First-principles data

Compound  Case  Functional  Remark  Result
gallium arsenide  gallium-site nickel, neutral defect with 3 unpaired electrons, concentration 1 × 10²⁰ cm⁻³  HSE06 (partly with r2SCAN force constants) + T-matrix and Boltzmann transport  the same calculation in r2SCAN missed its lab check; leaves out scattering by the defect's spin or reorientation; from a small supercell, whose images affect the defect strongly  reduction of the lattice thermal conductivity at 300 K 37 %; added thermal resistivity at 300 K 13 m K/kW
gallium nitride  iron-vacancy pair (Fe$_\text{Ga}$–V$_\text{N}$), total magnetic moment 4 μB for q = 0 and 3 μB for q = -1  HISS + one-dimensional multiphonon theory with HSE06 coupling  other routes probably dominate; such values missed their lab check badly, and real capture can be far faster  direct multiphonon capture cross-section at 300 K (electron capture at charge 0) 7.9e-19 cm²
α-cristobalite SiO2(101) with 4.9 single silanols per nm²  C atom (bonded to 3 C and Al; one of 3 alike) of intact adsorbed Al(tBu)3, coverage 0.61 per nm²  r2SCAN ΔSCF on r2SCAN+rVV10 geometries  not checked against measurements  core-level C 1s binding-energy shift (relative to C bonded to 3 C and Al in gaseous Al(tBu)3) -0.81 eV; initial-state part of the C 1s shift (relative to C bonded to 3 C and Al in gaseous Al(tBu)3) -0.33 eV; final-state (screening) part of the C 1s shift (relative to C bonded to 3 C and Al in gaseous Al(tBu)3) -0.48 eV
amorphous mixed oxide of indium, gallium and zinc in the atomic proportions 3:2:1  O atom (bonded to 2 In and 1 Zn; to 3 In and 1 Zn without the defect; 3.74 Å from the defect) at an O vacancy (charge 0; the missing O was bonded to 1 In, 1 Ga and 1 Zn; nearest metals In at 1.8 Å, Ga at 2.5 Å, Zn at 2.6 Å, Zn at 2.7 Å and In at 3.3 Å)  DFT-r2SCAN  such values missed their lab check; a learned potential made the glass; it may ionize in a larger cell  quadrupole coupling C_Q of ¹⁷O 2.96 MHz; field-gradient asymmetry η 0.64
4H-silicon carbide  phosphorus-vacancy pair (P$_\text{C}$–V$_\text{C}$), first defect on the hexagonal (h) and second on the cubic (k) C site, net magnetic moment 0 μB when the charge is +1 and 1 μB when it is 0  DFT-HSE06  one charge is never the lowest (negative U)  mass-weighted displacement ΔQ between the charge states (+1/0) 2.02 amu^½ Å; largest displacement of an atom between the charge states (+1/0) 0.25 Å
gaseous MgCl(NiPr2)  name: chloro(diisopropylamido)magnesium  ωB97M-V without VV10//ωB97X-D3(BJ)  -  dipole moment 2.95 D
an As dangling bond (backed by two Ga and one Al) with added H near the interface of Al2O3 on As-terminated GaAs(001)  1.0 Å into the GaAs from interface 2, the lower As-terminated (001) face of GaAs against Al2O3  DFT-r2SCAN  one site in one model; a metastable level in HSE06; a lower structure may be missing; a nearby site is lower; a lower state of another sort isn't counted; the same calculation in HSE06 missed its lab check  transition level above valence band of GaAs (+2/+1) 0.44 eV
polar orthorhombic (Pca21) ZrO$_{2}$ with In on 6.25% of the cation sites and compensating vacancies on 1.56% of the O sites  ε = 0% (biaxial), (111) film, Zr$_{30}$In$_{2}$O$_{63}$ SQS supercell, uniform P reversal, oxygen moving across the cation planes via a Pbcm structure  DFT-PBEsol  not checked against measurements  switching barrier 150.3 meV per formula unit; energy of the reversed state relative to the start, with the dopants left in place 10.9 meV per formula unit; spontaneous polarization (half the charge switched along c) 67.0 μC/cm²
Co_i in amorphous Al$_{2}$SiO$_{5}$  defect charge +1, energetically preferred site of each cell, arithmetic mean over cells  DFT-r2SCAN  a learned potential made the glass  Bader charge of Co 0.81 e; net spin moment 2 μB
tetragonal tin monoxide  fluorine-sodium pair (F$_\text{O}$–Na$_\text{Sn}$), charge 0, atom: Na with 1 F at 2.22 Å and 3 O at 2.27 to 2.35 Å, part of the defect  DFT-r2SCAN  -  Bader charge of Na (ground state) 0.87 e
Rh(chd)(ads) → Rh(cyclo[CH$_{2}$CHCHCHCHCH])(ads) + H(ads) on Rh(100)  chd: 1,3-cyclohexadiene  rev-vdW-DF2  -  C-H distance in the transition state (breaking bond) 1.45 Å; magnitude of the transition state's imaginary frequency (rigid slab) 493 cm-1; net Bader charge on the adsorbate in the transition state 0.12 e; zero-point correction to the forward barrier -0.11 eV
bare Si(001)-2×1  band of the antisymmetric Si-Cl stretch of Cl bonded to Si (one mode per cell) at the reacting site after the step SiCl2(g) → SiCl2* (at neighbouring atoms of two dimers in one row (bare Ge and bare Ge)), lateral cell size 2.4 nm²  DFT-PBEsol  not checked against measurements; the product may have lower forms  infrared intensity (per cell, field normal to the surface) 53 km/mol